First-principles data

indium bismuth oxide (In₂BiO₅) (C2/c), (110)-oriented surface, 10.0 Å thick film
functional: HSE06
remark: doubtful: the cells may differ in a second way, such as a distortion that only some of them made, so their differences needn't come from the stated change
CBM depth below vacuum: 5.18 eV